Within RPA@r²SCAN, ordered Na0.125Li0.875 (Im-3m) (remark: doubtful: it includes the strain energy of another functional's geometry) is found to have an enthalpy of mixing ΔH_mix with respect to pure Im-3m sodium and Im-3m lithium of 18.33 meV/atom.